Simulation summary

With rMS-RPBEl, we obtain for Pt5Ga3 intermetallic (space group Pbam, no. 55) (under uniaxial strain of -3% in the [001] direction) a density of states within about 0.4 eV of the Fermi level of 0.279 states/eV per atom.
Calculations on Cu4Co8Sn3Si (copper cobalt tin silicide) (space group R-3m, no. 166) (P = 4 GPa) with vdW-DF2 (remark: doubtful: the average over energy may be far from the value at the Fermi level itself, and can even change the other way) yield a density of states within about 0.4 eV of the Fermi level of 0.960 states/eV per atom.
Calculations on NbVPt14 intermetallic (space group P-1, no. 2) with DFT (r2SCAN) yield a density of states within about 0.4 eV of the Fermi level of 0.857 states/eV per atom.
With DFT (LDA), we obtain for Tl2SbBi (space group P-4m2) a density of states within about 0.4 eV of the Fermi level of 0.216 states/eV per atom.
With PBEsol+SOC, we obtain for PuCd3 intermetallic (space group Pm-3m, no. 221) (remark: not the ground state) a density of states within about 0.4 eV of the Fermi level of 2.107 states/eV per atom, a largest spin moment on one atom of 5.094 μB and a largest orbital moment on one atom, in size of 2.919 μB.
With mBEEF, we obtain for TaNbSi2P2 (space group Pm, no. 6) (constrained to the TaNbAs2P2 lattice) (remark: doubtful: a control may not isolate what it is meant to, or may not be quite as described) a density of states within about 0.4 eV of the Fermi level of 0.446 states/eV per atom.
With r2SCAN+D3(BJ), we obtain for Hf2ZrNbS8 (hafnium zirconium niobium sulfide) (space group P3m1, no. 156) (P = 4 GPa) a density of states within about 0.4 eV of the Fermi level of 0.218 states/eV per atom.
With hybrid DFT (HSE06), we obtain for Ni11Si5 (nickel silicide) (space group Pm-3m, no. 221) a density of states within about 0.4 eV of the Fermi level of 0.353 states/eV per atom.